{"formula": "Si substituting for Al at the Σ7 (321)[-111] symmetric tilt grain boundary in CsCl-type NiAl", "case": "substituting for Al 0.5 Å from the boundary plane, one solute atom per 0.92 nm²", "xc": "DFT (r2SCAN)", "remark": "not checked against measurements", "segregation energy from a substitutional site in bulk NiAl (negative if bound) [eV]": -0.21}